Simulation summary

Compound	Case	Method	Remark	Result
amorphous-phase GeSe2	reaction Ge-Se + HBr → Ge-Br + H-Se of one molecule with one Ge-Se bond, at one 2.39 Å bond picked for a low transition state, with the attacked Ge bonded to 4 Se, and the leaving Se to 2 Ge at an angle of 103° to the bond, at the transition state	r2SCAN+rVV10	a learned potential made the glass; the highest of 3 saddles; a higher saddle may lie on the way	imaginary vibrational frequency with the remaining glass atoms frozen 287 cm^-1; internuclear distance r between the attacked germanium and the leaving selenium 2.51 Å; distance from the molecule-derived Br to the attacked Ge site 3.28 Å; distance between the attacking molecule's bromine and the transferring hydrogen 2.24 Å; distance between the leaving-group selenium and the transferring hydrogen 1.52 Å
amorphous TeO2	reaction Te-O + H2O → Te-OH + H-O of one molecule with one Te-O bond, at one 2.11 Å bond picked for a low transition state, with the attacked Te bonded to 4 O, and the leaving O to 2 Te at an angle of 125° to the bond, at the transition state	r2SCAN+rVV10	a learned potential made the glass; other bonds change too	imaginary vibrational frequency with the remaining glass atoms frozen 362 cm^-1; internuclear distance r between the attacked tellurium and the leaving oxygen 3.27 Å; distance from the molecule-derived O to the attacked Te site 2.31 Å; distance between the attacking molecule's oxygen and the transferring hydrogen 1.31 Å; distance between the leaving-group oxygen and the transferring hydrogen 1.13 Å
amorphous-phase La2Hf2O7	reaction Hf-O + NH3 → Hf-NH2 + H-O of one molecule with one Hf-O bond, at one 2.03 Å bond picked for a low transition state, with the attacked Hf bonded to 6 O, and the leaving O to 1 Hf and 3 La at angles of 87°, 95° and 96° to the bond, at the transition state	r2SCAN+rVV10	a learned potential made the glass; other bonds change too; the attacked bond doesn't fully break; a higher saddle may lie on the way	imaginary vibrational frequency with the remaining glass atoms frozen 253 cm^-1; internuclear distance r between the attacked hafnium and the leaving oxygen 2.28 Å; distance from the molecule-derived N to the attacked Hf site 2.72 Å; distance between the attacking molecule's nitrogen and the transferring hydrogen 1.38 Å; distance between the leaving-group oxygen and the transferring hydrogen 1.09 Å
amorphous Si40O70 (SiOₓ, x = 1.75)	reaction Si-Si + HCl → Si-Cl + H-Si of one molecule with one Si-Si bond, at one 2.35 Å bond picked for a low transition state, with the attacked Si bonded to 3 O and 1 Si, and the leaving Si to 3 O and 1 Si at angles of 102°, 103° and 132° to the bond, at the transition state	r2SCAN+rVV10	the glass is a bond-switching model; the highest of 2 saddles	imaginary vibrational frequency with the remaining glass atoms frozen 703 cm^-1; d(Si_attacked–Si_leaving) 2.65 Å; distance from the molecule-derived Cl to the attacked Si site 3.43 Å; distance between the attacking molecule's chlorine and the transferring hydrogen 1.81 Å; distance between the leaving-group silicon and the transferring hydrogen 1.63 Å
borosilicate glass (BSG) with 4 B atoms per 15 Si atoms (Si30B8O72 cell)	reaction Si-O + H2 → Si-H + H-O of one molecule with one Si-O bond, at one 1.63 Å bond picked for a low transition state and for a low product, with the attacked Si bonded to 4 O, and the leaving O to 1 B and 1 Si at an angle of 137° to the bond, at the transition state	r2SCAN+rVV10	the glass is a bond-switching model	imaginary vibrational frequency with the remaining glass atoms frozen 1101 cm^-1; internuclear distance r between the attacked silicon and the leaving oxygen 1.90 Å; r(Si_attacked–H_mol) for the molecule's attacking atom 1.70 Å; H···H distance (attacking atom of the molecule to transferred atom) 0.99 Å; distance between the leaving-group oxygen and the transferring hydrogen 1.25 Å
amorphous-phase CaMgSi2O6	reaction Ca-O + NH3 → Ca-NH2 + H-O of one molecule with one Ca-O bond, at one 2.41 Å bond picked as typical, with the attacked Ca bonded to 7 O, and the leaving O to 1 Si and 3 Ca at angles of 98°, 101° and 161° to the bond, at the transition state	r2SCAN+rVV10	a learned potential made the glass; other bonds change too; the attacked bond doesn't fully break	imaginary vibrational frequency with the remaining glass atoms frozen 61 cm^-1; internuclear distance r between the attacked calcium and the leaving oxygen 3.05 Å; distance from the molecule-derived N to the attacked Ca site 2.37 Å; distance between the attacking molecule's nitrogen and the transferring hydrogen 2.87 Å; distance between the leaving-group oxygen and the transferring hydrogen 0.96 Å
amorphous-phase Y2Si2O7	reaction Si-O + NH3 → Si-NH2 + H-O of one molecule with one Si-O bond, at one 1.61 Å bond picked for a low transition state, with the attacked Si bonded to 4 O, and the leaving O to 1 Si and 2 Y at angles of 88° and 141° to the bond, at the transition state	r2SCAN+rVV10	a learned potential made the glass; other bonds change too; the highest of 2 saddles; the attacked bond doesn't fully break	imaginary vibrational frequency with the remaining glass atoms frozen 78 cm^-1; internuclear distance r between the attacked silicon and the leaving oxygen 1.74 Å; distance from the molecule-derived N to the attacked Si site 2.45 Å; distance between the attacking molecule's nitrogen and the transferring hydrogen 3.25 Å; distance between the leaving-group oxygen and the transferring hydrogen 0.99 Å
amorphous-phase As2Se3	reaction As-As + HCl → As-Cl + H-As of one molecule with one As-As bond, at one 2.55 Å bond picked for a low transition state, with the attacked As bonded to 2 Se and 1 As, and the leaving As to 1 Se and 2 As at angles of 85° and 101° to the bond, at the transition state	r2SCAN+rVV10	a learned potential made the glass; the highest of 2 saddles; a higher saddle may lie on the way	imaginary vibrational frequency with the remaining glass atoms frozen 86 cm^-1; d(As_attacked–As_leaving) 2.90 Å; distance from the molecule-derived Cl to the attacked As site 2.39 Å; distance between the attacking molecule's chlorine and the transferring hydrogen 3.62 Å; distance between the leaving-group arsenic and the transferring hydrogen 1.53 Å
borophosphosilicate glass (BPSG) with 3 B and 2 P atoms per 14 Si atoms (Si28B6P4O75 cell)	reaction Si-O + HBr → Si-Br + H-O of one molecule with one Si-O bond, at one 1.63 Å bond picked as typical, with the attacked Si bonded to 4 O, and the leaving O to 2 Si at an angle of 141° to the bond, at the transition state	r2SCAN+rVV10	the glass is a bond-switching model	imaginary vibrational frequency with the remaining glass atoms frozen 42 cm^-1; internuclear distance r between the attacked silicon and the leaving oxygen 1.84 Å; distance from the molecule-derived Br to the attacked Si site 2.77 Å; distance between the attacking molecule's bromine and the transferring hydrogen 1.81 Å; distance between the leaving-group oxygen and the transferring hydrogen 1.06 Å
hydrogenated amorphous silicon carbide (SiC:H) with 42% H (modelled as Si40C44H60)	reaction Si-C + CH3OH → Si-OCH3 + H-C of one molecule with one Si-C bond, at one 1.88 Å bond picked for a low transition state, with the attacked Si bonded to 4 C, and the leaving C to 4 Si at angles of 85°, 119° and 137° to the bond, at the transition state	r2SCAN+rVV10	the glass is a bond-switching model; other bonds change too; the attacked bond doesn't fully break	imaginary vibrational frequency with the remaining glass atoms frozen 802 cm^-1; internuclear distance r between the attacked silicon and the leaving carbon 2.00 Å; distance from the molecule-derived O to the attacked Si site 2.32 Å; distance between the attacking molecule's oxygen and the transferring hydrogen 1.39 Å; distance between the leaving-group carbon and the transferring hydrogen 1.30 Å
amorphous-phase InGaZnO4	reaction Ga-O + H2O → Ga-OH + H-O of one molecule with one Ga-O bond, at one 1.91 Å bond picked for a low transition state, with the attacked Ga bonded to 5 O, and the leaving O to 2 Ga and 1 In at angles of 104° and 105° to the bond, at the transition state	r2SCAN+rVV10	a learned potential made the glass; other bonds change too; a higher saddle may lie on the way	imaginary vibrational frequency with the remaining glass atoms frozen 48 cm^-1; internuclear distance r between the attacked gallium and the leaving oxygen 2.61 Å; distance from the molecule-derived O to the attacked Ga site 1.99 Å; distance between the attacking molecule's oxygen and the transferring hydrogen 3.07 Å; distance between the leaving-group oxygen and the transferring hydrogen 0.97 Å